{"compound": "CuSiSO2", "space_group": "Pmc21", "system": "under 4 GPa", "method": "HSE06", "remark": "doubtful", "magnetic moment [μB per atom]": 0.20}
{"compound": "C2INO", "space_group": "P-1", "method": "HSE06+D3", "volume [Å³ per atom]": 23.0}
{"compound": "CsMg2Cd2P3", "space_group": "R-3m", "method": "PBEsol", "remark": "without LO-TO splitting", "highest zone-center phonon [cm⁻¹]": 378}
{"compound": "CdIn2SiO6", "space_group": "R-3", "method": "SevenNet-l3i5 (machine-learned potential)", "bulk modulus [GPa]": 143}
{"compound": "Cd3HgZn3Se7", "space_group": "R3m", "method": "Stillinger-Weber (force field)", "volume [Å³ per atom]": 25.5}
{"compound": "PtCuAl", "space_group": "P-3m1", "method": "PBEsol", "density of states within about 0.2 eV of the Fermi level [states/eV per atom]": 0.309, "elastic constant C11 [GPa]": 272.8, "elastic constant C12 [GPa]": 159.0, "elastic constant C13 [GPa]": 103.4, "elastic constant C33 [GPa]": 297.2, "elastic constant C44 [GPa]": 29.85}
{"compound": "Ba2Sr2Pd", "space_group": "P4/mmm", "method": "PET-OMat-S (machine-learned potential)", "lowest optical phonon at the zone centre (negative if imaginary) [cm⁻¹]": 31.30}
{"compound": "LaZrB4", "space_group": "P6/mmm", "method": "PET-OMAD-S (machine-learned potential)", "formation energy [eV per atom]": -0.67}
{"compound": "Zr2Pt2GeSn", "space_group": "R3m", "method": "HLE17", "electron effective mass [electron masses]": 0.88}
{"compound": "CuAuZnGeTe4", "space_group": "I-4", "method": "PBEsol", "formation energy [eV per atom]": -0.10}
{"compound": "MgNbRh2", "space_group": "P4/mmm", "method": "PBEsol", "volume [Å³ per atom]": 15.2}
{"compound": "La4LuSc3O12", "space_group": "P-1", "method": "r2SCAN", "volume [Å³ per atom]": 13.7}
{"compound": "hexagonal BaBr2", "space_group": "P-62m", "system": "-3% uniaxial strain along [1-100]", "method": "LDA", "energy relative to the unstrained cell [meV/atom]": 3.415, "uniaxial stress, positive in tension [GPa]": -1.146}
{"compound": "LaNiAl2", "space_group": "Cmcm", "method": "PET-OMat-S (machine-learned potential)", "volume [Å³ per atom]": 19.8}
{"compound": "TiMoS2Te2", "space_group": "P-6m2", "method": "vdW-DF-C09", "magnetic moment [μB per atom]": 0.00}
{"compound": "Rb2CsKAg4S4", "space_group": "C2/m", "system": "biaxially strained by +2% in the (100) plane", "method": "HSE06", "remark": "without LO-TO splitting", "highest zone-center phonon [cm⁻¹]": 246}
{"compound": "AgZnVS3O", "space_group": "P1", "method": "PBEsol", "remark": "doubtful", "static dielectric constant": 12.9}
{"compound": "CaMg2H6", "space_group": "P4/mmm", "method": "PET-MAD-S 1.6 (machine-learned potential)", "volume [Å³ per atom]": 11.8}
{"compound": "Cr5Ru3", "space_group": "P4/mmm", "method": "MACE-MPA-0 (machine-learned potential)", "remark": "doubtful: the cell is unstable against strain in DFT", "elastic constant C44 [GPa]": 118.1, "Poisson's ratio (Hill average)": 0.312, "longitudinal speed of sound in a polycrystal [km/s]": 6.074, "transverse speed of sound in a polycrystal [km/s]": 3.177, "elastic Debye temperature [K]": 453.7}
{"compound": "RuCuGa2", "space_group": "P4/mmm", "system": "on the lattice of RuIrGa2", "method": "HSE06", "remark": "doubtful", "mean Fermi velocity [10⁵ m/s]": 8.742}
{"compound": "SnAs", "space_group": "P63/mmc", "system": "on the lattice of AlAs", "method": "HSE06", "calculated band gap [eV]": 0.00}
{"compound": "GaAgTe4", "space_group": "P2/m", "system": "under 1 GPa", "method": "r2SCAN", "density of states within about 0.2 eV of the Fermi level [states/eV per atom]": 0.383}
{"compound": "InBSb2", "space_group": "P-4m2", "system": "[100] axis strained uniaxially by -1%", "method": "HSE06", "energy relative to the unstrained cell [meV/atom]": 0.816, "uniaxial stress, positive in tension [GPa]": -1.016}
{"compound": "ZrAuGa", "space_group": "F-43m", "method": "r2SCAN", "electron effective mass [electron masses]": 0.45}
{"compound": "MgCd2Be2Te5", "space_group": "I-4m2", "method": "PBEsol", "elastic constant C13 [GPa]": 38.12, "elastic constant C33 [GPa]": 69.77, "elastic constant C44 [GPa]": 21.17, "Poisson's ratio (Hill average)": 0.324, "longitudinal speed of sound in a polycrystal [km/s]": 3.693, "transverse speed of sound in a polycrystal [km/s]": 1.887}
{"compound": "rhombohedral graphite (C)", "system": "[11-20] axis strained uniaxially by +1%", "method": "r²SCAN+rVV10", "energy relative to the unstrained cell [meV/atom]": 2.882, "uniaxial stress, positive in tension [GPa]": 10.50}
{"compound": "HgZnSTe", "space_group": "I212121", "method": "LDA", "bulk modulus [GPa]": 61}
{"compound": "SbTaO4", "space_group": "I41/a", "method": "HLE16", "electron effective mass [electron masses]": 1.13}
{"compound": "Sc3As2Se", "space_group": "Immm", "method": "PET-OMAD-S (machine-learned potential)", "bulk modulus [GPa]": 86}
{"compound": "CdAlPSe", "space_group": "R3m", "system": "in the CdAlAsSe lattice", "method": "PBEsol", "remark": "doubtful", "mean electronic relative permittivity": 8.256, "long-wavelength refractive index (mean over directions)": 2.873}
{"compound": "ScPtAs", "space_group": "F-43m", "method": "HSE06", "calculated band gap [eV]": 0.15}
{"compound": "CrIr3", "space_group": "Pm-3m", "method": "r2SCAN", "density of states within about 0.4 eV of the Fermi level [states/eV per atom]": 0.688, "spin polarisation near the Fermi level [%]": 36.26, "largest spin moment on one atom [μB]": 2.381}